Simulation summary

Crystal & System & Functional & Remark & Isotropic hyperfine parameter a(⁶⁹Ga) [MHz] & Axial hyperfine coupling constant b of ⁶⁹Ga (with A∥ = a + 2b) [MHz] \\
\hline
GaN (gallium nitride) & Ga-site Sc neighboring Ga-site Fe, charge +1, spin 2, about C1 symmetry, nucleus: Ga with 4 N at 1.92 to 1.98 Å, 3.23 Å from the atom with the most spin & PBEsol on HSE06 geometries & the isotropic part lacks core polarization & 16.1 & 2.29 \\